First-principles data

Crystal	Case	Method	Remark	Result
one Fe atom on free-standing graphene with a single C vacancy whose 3 rim atoms are replaced by N	-	rev-vdW-DF2 on r²SCAN+rVV10 geometries	the same calculation in r2SCAN+rVV10 missed its lab check	binding energy at the most stable site, relative to the free atom (positive = bound) 4.63 eV; saddle-point energy for permeation relative to the free atom -2.99 eV; energy relative to an adatom on the pristine sheet at its deepest site -4.08 eV; energy of the penetration transition state referenced to the adatom on the pristine sheet -2.45 eV
non-crystalline In–Ga–Zn oxide with [In]:[Ga]:[Zn] = 1:1:2	O atom (bonded to 1 In and 2 Zn; 3.55 Å from the defect) at interstitial H (charge -1; as a hydroxyl; nearest metals In at 2.5 Å, In at 2.6 Å, Zn at 2.6 Å, Zn at 2.8 Å and In at 2.9 Å)	LAK on r²SCAN geometries	such values missed their lab check; a learned potential made the glass; metals trap two of the electrons, and in HSE06 such forms are almost never as stable as charge +1	¹⁷O quadrupole coupling constant (C_Q) -1.75 MHz
decomposition of chemisorbed or physisorbed CH2CH to surface-bound CH2C and H on N/Ti-terminated TiN(100)	-	harmonic transition-state theory on rev-vdW-DF2	this method missed its lab check on barriers	decadic logarithm of the forward rate coefficient in s⁻¹ at 200 °C 0.1; decadic logarithm of the forward rate coefficient in s⁻¹ at 300 °C 2.1; decadic logarithm of the forward rate coefficient in s⁻¹ at 400 °C 3.4; log10 of the reverse rate coefficient in s⁻¹ per surface site at 300 °C, for unit coverages of the reacting species 9.8
SiH4/IrSi(011), Si-terminated, axes b < a < c	-	rev-vdW-DF2	this method missed its lab check; some starts fell apart, so it may be short-lived	adsorption energy ΔE_ads (exothermic negative) -0.24 eV
Al(CH3)3Cl on the (321) surface of molybdenum	-	rev-vdW-DF2	some starts fell apart, so it may be short-lived	net Bader charge of the adsorbate -0.82 e; Δφ on adsorption at 1.11 nm² per adsorbate -0.33 eV; largest harmonic frequency of the adsorbed species 3013 cm^-1
amorphous In-Ga-Zn oxide (In:Ga:Zn = 4:2:3)	O atom (bonded to 1 In and 2 Ga; 2.58 Å from the defect) at interstitial H (charge -1; as H on metal; nearest metals In at 1.9 Å, Ga at 2.0 Å, Ga at 2.1 Å, Ga at 2.8 Å and Zn at 3.4 Å)	LAK on r²SCAN geometries	such values missed their lab check; a learned potential made the glass; usually not the lowest form at this charge	¹⁷O quadrupole coupling constant (C_Q) 4.39 MHz
monoclinic HfO2	Ir replacing Hf, net spin 1 μB at charge 0 and 0 μB at charge -1	HSE	such values missed their lab check	spectral width of the emission at T = 0 K (e⁻ capture, initial q = 0) 0.51 eV
Zn-doped m-Hf0.5Zr0.5O2 (P21/c), 3.12 cat% Zn, with 1.56% compensating O vacancies	clamped to the polar phase's (001) plane at +2% biaxial strain, in its own lowest orientation, one quasi-random Zr16Hf15ZnO63 cell	r²SCAN+rVV10	not checked against measurements	short lattice constant of the pseudocubic cell 5.135 angstrom; middle pseudocubic lattice parameter 5.139 angstrom; longest pseudocubic lattice parameter 5.348 angstrom
SiGe (F-43m) with B on 3.12% of the Ge sites (7.3×10²⁰ cm⁻³)	ordered alloy, periodic array of neutral dopants, at the undoped r2SCAN lattice, no spin-orbit coupling	HSE06 on r²SCAN geometries	not checked against measurements	depth of the Fermi level below the VBM (pristine host, same hole density, compensating jellium) 0.295 eV
gaseous Ru(chd)(CO)⁺	doublet, cation of: carbonyl(1,3-cyclohexadiene)ruthenium	ωB97X-D3(BJ)	-	min. Ru-C distance (centre to ligand) 1.945 angstrom; longest centre–ligand distance r_max(Ru–C) 2.279 angstrom; C-Ru-chd angle 132 degrees
Cu2O(100) with 5.6 bridging OH per nm² (a model of copper's native oxide)	tricarbonyl(trimethylenemethane)ruthenium adsorbed on a full inhibitor layer of 3-hexyne (bound by hexyne + H* → C6H11*; 2.8 per nm²), 1.43 nm² cell	HSE06-D3(BJ)//r²SCAN+rVV10	not checked against measurements	adsorption energy of the intact molecule, negative when bound -0.49 eV
wurtzite GaN with Mg on 16.7% of the cation sites and Si on 16.7% of the cation sites	(0001) film at -2% biaxial strain, one quasi-random Ga32Mg8Si8N48 cell	r²SCAN+rVV10	not checked against measurements	piezoelectric coupling coefficient k_t^2 1.1 %
diamond cubic Si	interstitial Li neighboring a substitutional Zn impurity, net spin 1 μB at charge 0 and 0 μB at charge -1	HSE	from an extrapolated curve; such values missed their lab check	structural relaxation energy of the q = 0 state from the atomic positions of the q = -1 state 0.11 eV; mean number of phonons emitted (Huang–Rhys factor) on relaxing in charge state 0 from the charge -1 geometry 4.8
a single Cu adatom on Ir(100)	-	transition-state theory on RPBE with r²SCAN+rVV10's prefactor	the same calculation in r2SCAN+rVV10 missed its lab check on barriers	jump rate per path along the easiest diffusion direction at 25 °C 430 s⁻¹; jump rate per path along the easiest diffusion direction at 100 °C 42000 s⁻¹; jump rate per path along the easiest diffusion direction at 250 °C 7.9e+06 s⁻¹; jump rate per path along the easiest diffusion direction at 400 °C 1.4e+08 s⁻¹
non-crystalline In–Ga–Zn oxide with [In]:[Ga]:[Zn] = 10:1:1	In atom (with a share of the trapped electrons; neighbours O at 2.12, 2.16, 2.18, 2.25 and 2.48 Å; nearest metal In at 2.74 Å; 5.03 Å from the defect) at interstitial H (charge -1; as a hydroxyl; nearest metals In at 2.6 Å, Zn at 2.6 Å, In at 2.7 Å, In at 2.8 Å and Zn at 2.9 Å)	r²SCAN ΔSCF	not checked against measurements; a learned potential made the glass; it may ionize in a larger cell; metals trap two of the electrons, and in HSE06 such forms are almost never as stable as charge +1; without the cell's charged background, about 0.2 eV higher per unit of positive charge	ΔE_B(In 3d) with respect to the pristine-film In average -0.64 eV
otherwise H-covered GaN(0001)	reaction CH3* + H* → CH4(g) (recombinative desorption) at two neighbouring top atoms (B-CH3 and Ga-H), H on three top atoms in four, 1.05 nm² cell	r²SCAN+rVV10	-	zero-point correction to the activation barrier (from an intermediate) -0.08 eV; change in the reaction energy on including ZPE, with the products fully separated -0.01 eV
(2×1)-reconstructed Si0.5Ge0.5(100) surface with each dimer atom terminated by one hydrogen atom	etch step (*Ge)(*GeH)(*Si)SiF + HF(g) + H2O(g) → (*GeH)(*Si)SiF2 + *GeH + H2O(g) (HF breaking the Si-Ge back bond, with H2O as the proton's relay), at the Si that starts bonded to F at 1.61, Si at 2.36, Ge at 2.39 and Ge at 2.46 Å, whose 2.39 Å bond breaks, 1.22 nm² cell	r²SCAN+rVV10	one random arrangement of the alloy	r(Si–F) (newly formed bond, product) 1.60 angstrom; r(Ge–H) (newly formed bond, product) 1.54 angstrom
gallium zinc oxide (amorphous, 5 Ga per 1 Zn)	Ga atom (with a share of the trapped electrons; neighbours O at 1.86, 1.95 and 1.96 Å; H at 1.90 Å; nearest metal Ga at 2.48 Å; 1.52 Å from the defect) at an O vacancy holding one H (charge -1; as H on metal; the missing O was bonded to 3 Ga; nearest metals Ga at 1.5 Å, Ga at 1.7 Å, Ga at 2.1 Å, Ga at 3.2 Å and Ga at 3.4 Å)	LAK ΔSCF on r²SCAN geometries	not checked against measurements; a learned potential made the glass; metals trap two of the electrons, and in HSE06 such forms are almost never as stable as charge +1; without the cell's charged background, about 0.2 eV higher per unit of positive charge	ΔE_B(Ga 2p) with respect to the pristine-film Ga average -0.78 eV
amorphous Si3N4 with 4.3 NH2 and 4.3 NH per nm²	reaction iPrOH → OiPr* + H* (by O-H scission, opening one of the surface's Si-N bonds; iPrOH = isopropanol), 1.16 nm² cell, gas at 10 Pa	transition-state theory on r²SCAN+rVV10	this method missed its lab check on sticking probabilities; its edge-sharing tetrahedra may be unusually reactive; one patch of a glass that a learned potential made; the slab has a lower form	Arrhenius activation energy E_a with the adsorbed state as initial state, T = 250 °C 1.28 eV; log10(ν / s⁻¹) of the reaction out of the adsorbed state at 250 °C 11.7; log10 of the surface reaction rate constant relative to the adsorbed state, k in s⁻¹, T = 250 °C -0.6; log10 of the back-reaction rate constant in s⁻¹ at 250 °C -2.3; log10 of the forward turnover frequency in s⁻¹ at 250 °C, neglecting the reverse reaction -5.3
otherwise H-terminated 4H-SiC(000-1) with bilayer steps	reaction NH2* → NH* + H* (decomposition of an adsorbed fragment; the group's H moves to a surface Si atom that is two bonds from its site) at two neighbouring atoms of a step's edge (Si-NH2 and bare Si), 2.62 nm² cell	r²SCAN+rVV10	-	Bader net atomic charge on the reacting Si atom, transition state 2.65 e; Bader net atomic charge on the reacting N atom, transition state -1.36 e; Bader net atomic charge on the reacting H atom, transition state -0.35 e
gaseous GaI⁻	doublet, anion of: gallium monoiodide	ωB97X-D3(BJ)	-	R_Ga–I 2.734 angstrom
gaseous IrCl4⁻	triplet, anion of: iridium tetrachloride	ωB97X-D3(BJ)	-	q_Hirshfeld(Ir) 0.18 e; Hirshfeld charge per Cl atom -0.30 e; Hirshfeld N_α − N_β for the Ir atom 1.52; Hirshfeld N_α − N_β for each Cl atom 0.12
atomic Cl adsorbed on α-cristobalite SiO2(101) with 4.9 NH2 per nm²	coverage 0.61 per nm²	ωB97M-V//r²SCAN+rVV10	not checked against measurements; the surface is metastable, as it has a lower form	adsorbate binding energy E_b (more negative = stronger binding) -0.60 eV; ΔE_ads relative to ½ Cl2(g) 0.65 eV
Ge(001)-(2×1) surface terminated with hydrogen except at the reaction site	band of the bend of GeH bonded to two Ge (the higher in wavenumber of 2 such; one mode per cell) at the reacting site after the step GeH3* → GeH* + H2(g) (at the two atoms of one dimer (Ge-GeH3 and Ge-H)), 2.6 nm² cell	GGA-PBEsol	not checked against measurements; the product may have lower forms	integrated IR absorption intensity per cell, polarised along the surface normal 1.0 km/mol
B-doped Σ5 (210)[001] symmetric tilt grain boundary in fcc Rh	1.24 solute atoms per nm²	r²SCAN	this method missed its lab check	minimum segregation energy over all sites, relative to the most stable bulk Rh site (negative if bound) -1.20 eV
non-crystalline In–Ga–Zn oxide with [In]:[Ga]:[Zn] = 3:1:2	O atom (neighbours Ga at 1.86 Å (which has 5 O), Zn at 1.96 Å (4 O), In at 2.08 Å (6 O); 2.16 Å from the defect) at an O vacancy (charge +2; the missing O was bonded to 2 In and 1 Ga; nearest metals In at 2.2 Å, In at 2.5 Å, Ga at 3.0 Å, Ga at 3.1 Å and In at 3.3 Å), 1 eV broadening, energy scale calibrated to ZnO's measured peak	r²SCAN with half a core hole	such values missed their lab check; a learned potential made the glass; includes a lasting rearrangement of the glass	O K-edge onset energy (σ = 0.25 Mb) 531.51 eV; centre of gravity of the oxygen K-edge X-ray absorption spectrum over 528–548 eV 538.63 eV; O K-edge NEXAFS peak position (1st of 2) 535.9 eV; E_peak (O K-edge XAS, 2nd of 2 peaks) 540.1 eV
the gas-phase reaction AlH2(OtBu) → AlH2 + OtBu	-	a collision-limit estimate on r²SCAN-D4//PBE0-D3(BJ)	not checked against measurements	log₁₀ of the upper-bound high-pressure-limit rate coefficient in s⁻¹ at 200 °C -32.4; log₁₀ of the upper-bound high-pressure-limit rate coefficient in s⁻¹ at 300 °C -23.5; log₁₀ of the upper-bound high-pressure-limit rate coefficient in s⁻¹ at 400 °C -17.3
CH4* → CH3* + H* step on the Si-terminated PtSi(011) slab (axes b < a < c)	-	rev-vdW-DF2	-	stretched C-H bond length in the TS geometry (bond breaking) 1.38 angstrom; imaginary frequency of the transition state (magnitude, rigid slab) 1152 cm^-1; net Bader charge of the adsorbate at the transition state -0.20 e; ZPVE correction to the forward barrier height -0.12 eV
2H-WSe2 (space group P63/mmc) with Nb replacing 4.17% of the W atoms (6.7×10²⁰ cm⁻³)	bulk layered crystal, periodic array of neutral dopants, at the undoped r2SCAN+rVV10 lattice, no spin-orbit coupling	LAK on r²SCAN+rVV10 geometries	not checked against measurements	shift of the valence band maximum on doping, referenced to the host atomic cores 0.075 eV; remaining spectral weight at the top of the valence band 97 %; Nb contribution to the valence band maximum 4.2 %; ΔE_CBM (doped minus undoped, host cores aligned) 0.033 eV; remaining spectral weight at the bottom of the conduction band 98 %; Nb-projected weight of the conduction-band edge 0.8 %
2H-WSe2	interstitial Ar	DD-RSH-CAM	a lower state may be missing; this method missed its lab check	single stable charge state of the dopant 0.00 e
GaEt3 adsorbed on hydroxylated monoclinic ZrO2(-111), with 4.5 bridging OH per nm²	coverage 0.75 per nm², intact	ωB97M-V//r²SCAN+rVV10	not checked against measurements; a bond of the surface opens	adsorbate binding energy E_b (more negative = stronger binding) -1.64 eV
non-crystalline In–Ga–Zn oxide with [In]:[Ga]:[Zn] = 1:3:2	Zn atom (bonded to 5 O at 1.99 to 2.28 Å), defect-free, quenched sample 1	r²SCAN with semicore states	such values missed their lab check; a learned potential made the glass; the sign means little, as η is near 1	⁶⁷Zn NMR quadrupolar coupling parameter C_Q 19.6 MHz